Formula, Symmetry, Theory, Result
Ni5Co4Fe4, I4/m, DFT-r2SCAN, magnetization 1.83 T; electron spin polarisation at εF -52 %
AlZnPt2Ni2Ti2, P-4m2, DFT-r2SCAN, unscreened plasma frequency 4.04 eV; root mean square (RMS) electron velocity on the Fermi surface 3.53 ×10⁵ m/s; ρλ 10.8 ×10⁻¹⁶ Ω m²; lowest Drude plasma frequency 4.04 eV; maximum Drude plasma frequency 4.05 eV; resistivity–mean free path product along the best axis 10.7 ×10⁻¹⁶ Ω m²
Sn4SeS5, C2/m, r²SCAN+rVV10, occupied S 3p band centre relative to EF -3.41 eV
Sr3Co2O7, I4/mmm, r²SCAN+U, cell volume per atom 12.4 Å³ per atom